* Fr2Cs3HBr4 (Cm): AM05 electron effective mass 0.62 electron masses
* Sr3VO4 (P2/c): r2SCAN meta-GGA electron effective mass 0.92 electron masses
* Rb2TiBr2Cl4 (I4/mmm): MS1 (remark: doubtful) electron effective mass 2.91 electron masses
* NaInGeO4 (I-4): r2SCAN meta-GGA electron effective mass 0.41 electron masses
* AgAlTe2 (P3m1): HSE03 electron effective mass 0.22 electron masses
* Cs2MgPbSe3S (Cm): r2SCAN meta-GGA (remark: doubtful) electron effective mass 1.40 electron masses
* ordered Ag2AuTa0.5Nb0.5Se2S2 (Pmm2): r2SCAN meta-GGA electron effective mass 0.41 electron masses
* ordered Ba2SnSe0.5S3.5 (P1): GGA-PBEsol electron effective mass 0.45 electron masses
* LiNbO3-type MgTiO3 (R3c): HSE06 hybrid DFT electron effective mass 1.71 electron masses
* ScC3O6H3 (R3m): HLE16 electron effective mass 2.60 electron masses
* Sc4In3N7 (R3m): GGA-PBEsol electron effective mass 0.50 electron masses
* K2AgPO4 (I-42m): v2-sregTM electron effective mass 0.48 electron masses
* Ga2SeTeS (Cc): r2SCAN meta-GGA electron effective mass 0.19 electron masses
* K3SbSe3 (R3m): HLE17 electron effective mass 1.12 electron masses
* ZrPt3S4Se4 (P3m1): HSE06+D3(BJ) electron effective mass 0.42 electron masses
* ScAl2CNO (R-3m): HSE06 hybrid DFT electron effective mass 0.45 electron masses